First-principles data

crystal	symmetry	system	functional	remark	result
TiTa2Mo3	No. 123	-	EAM (force field)	-	bulk elastic modulus 205 GPa
LaYCu2O4	P-3m1	(11-20) surface, 3.7 Å film	vdW-DF3-opt2	-	calculated energy band gap 2.27 eV
Ba2ScAsO6	Fm-3m	F substituting for O, 1 in 24	DD-r2SCANH	-	calculated energy gap between occupied and unoccupied states 1.781 eV; total magnetic moment per cell 1 μB; maximum local spin moment 0.193 μB
MgGa2GeN4 (100)	No. 121	6.9 Å thick	HSE12	-	CBM depth below vacuum 5.71 eV
Sr2Pd (100)	No. 140	14.9 Å thick	HSE06 hybrid DFT	-	vacuum work function 2.37 eV
MgNb2Rh3	No. 123	-	HSE06 hybrid DFT	doubtful: it includes the strain energy of another functional's geometry	heat of formation -0.59 eV atom⁻¹
AgSn5	Fmmm	Cd substituting for Ag, 1 in 4	rev-vdW-DF2	doubtful: it includes the strain energy of another functional's geometry	substitution energy 0.08 eV
SrMo15	No. 65	mid pair	r2SCAN meta-GGA	-	closest separation of the Sr atom pair 4.491 angstrom
NbCo3Al2	No. 123	cadmium substituting for aluminum (CdAl), 1 of 8 replaced	OFR2	-	average DOS within approximately ±0.4 eV of the Fermi level 0.678 states/eV per atom
Nb3Mo2CrC2N4	Cm	-	PET-OMat-S (machine-learned potential)	-	transverse sound velocity v_t of the polycrystalline aggregate 4.540 km s⁻¹; θ_D^el 682.6 K
Ag5Al7	No. 65	tin substituting for aluminum (SnAl) (next to 7 Ag and 5 Al), Sn doping level: 14.3%	DFT-LDA	-	average DOS within approximately ±0.4 eV of the Fermi level 0.299 states/eV per atom
Cs2TcF6 (11-20)	No. 164	9.3 Å thick	r2SCAN meta-GGA	-	specific surface energy 0.32 J m-2
TiS3	-	neutral sulfur-on-titanium antisite defect (STi) in a sheet, Ti-rich case, periodic cell with 32 atoms	r2SCAN meta-GGA	-	defect formation energy 8.59 eV
Ti3Ru2Rh	P4/mmm	-	vdW-DF-C09	-	average DOS within approximately ±0.4 eV of the Fermi level 0.760 states/eV per atom
SrGa4O7	No. 15	zinc substituting for gallium (ZnGa) (site 1 of 2), 1 of 8 replaced	PBEsol+D3(BJ)	doubtful: it includes the strain energy of another functional's geometry	substitution energy 3.19 eV
K4Au4SeS7	Imm2	-	HSE06 hybrid DFT	-	calculated energy band gap 2.08 eV
AgCN4H4	No. 2	neutral hydrogen vacancy (VH) (site 4 of 4), 40 atoms per supercell	rVV10	-	calculated maximum bandgap in the neighbourhood of the Fermi energy 1.260 eV; calculated energy gap between occupied and unoccupied states 1.260 eV
Nb8Co (100)	No. 139	9.6 Å thick	r2SCAN meta-GGA	-	calculated energy band gap 0.00 eV
ZrMoN2 (10-10)	No. 157	15.1 Å thick	HISS	-	ionization potential (IP) 3.29 eV
MgZn4S4Te	R3m	As substituting for S (site 3 of 4), 1 in 16	HSE06 hybrid DFT	doubtful: the run may have ended in a false, metastable or unconverged electronic or spin state	calculated maximum bandgap in the neighbourhood of the Fermi energy 1.772 eV; total magnetic moment per cell 0.000 μB; maximum local spin moment 0.072 μB
W2Rh3Co3	No. 187	neutral tungsten vacancy (VW) (site 1 of 2), 24 atoms per supercell	AM05	-	average DOS within approximately ±0.4 eV of the Fermi level 1.165 states/eV per atom; spin polarisation near the Fermi level -5.76 %; total magnetic moment per cell 2.856 μB; maximum local spin moment 0.364 μB
Pt2SnGeSe2	No. 4	-	r2SCAN meta-GGA	-	effective mass of electrons 0.17 mₑ
CaIn2Ir4Ge4	I-42m	-	PET-OMAD-S (machine-learned potential)	-	heat of formation -0.46 eV atom⁻¹
YIr2Si2	No. 67	hafnium substituting for yttrium (HfY), 1 of 6 replaced	r2SCAN meta-GGA	-	substitution energy 1.19 eV